Computed values

When Na/Au(100) (single adatom) is calculated with transition-state theory on r2SCAN+rVV10 (remark: this method missed its lab check on barriers; the prefactor is assumed, and may be tenfold off), the rate per path of exchange with a surface atom (25 °C) is 0.65 s⁻¹, the rate per path of exchange with a surface atom (100 °C) is 220 s⁻¹, the rate per path of exchange with a surface atom (250 °C) is 170000 s⁻¹ and the rate per path of exchange with a surface atom (400 °C) is 6.9e+06 s⁻¹. We ran transition-state theory on PBEsol on a single Co adatom on a single pseudomorphic layer of Pd on Cu(100) (remark: not checked against measurements; the adatom is partly embedded, or the surface buckles under it; probably depends on the cell's size; the added element's arrangement is assumed; the prefactor is assumed, and may be tenfold off) and found that its rate per path of exchange with a surface atom (25 °C) is 0.0050 s⁻¹, its rate per path of exchange with a surface atom (100 °C) is 6.8 s⁻¹, its rate per path of exchange with a surface atom (250 °C) is 27000 s⁻¹ and its rate per path of exchange with a surface atom (400 °C) is 2.9e+06 s⁻¹. When a single Ni adatom on Al(111) under 1.5% of biaxial tension is calculated with transition-state theory on r2SCAN+rVV10 (remark: not checked against measurements; the prefactor is assumed, and may be tenfold off), the rate per path of exchange with a surface atom (25 °C) is 1e+11 s⁻¹. We ran transition-state theory on RPBE with r2SCAN+rVV10's prefactor on a single Si adatom on Ag(110) (remark: the same calculation in r2SCAN+rVV10 missed its lab check on barriers; the prefactor is assumed, and may be tenfold off) and found that its rate per path of exchange with a surface atom (25 °C) is 8e+08 s⁻¹, its rate per path of exchange with a surface atom (100 °C) is 4.3e+09 s⁻¹, its rate per path of exchange with a surface atom (250 °C) is 3e+10 s⁻¹ and its rate per path of exchange with a surface atom (400 °C) is 8.6e+10 s⁻¹.